Crystal, Symmetry, System, Method, Minimum plasma energy over polarizations [eV], Ratio of the second-largest to the largest principal plasma energy, Transparency bandwidth above the lowest plasmon energy [eV], Reflectivity at 808 nm [%], Plasmonic figure of merit −ε′/ε″ at 808 nm, CIELAB lightness
Ag₂Cu₂Ga₆O₉, P2₁/m, "wavelength: 808, thickness: 10", DFT (r2SCAN), 0.09, 0.95, 0.00, 77, 0.85, 57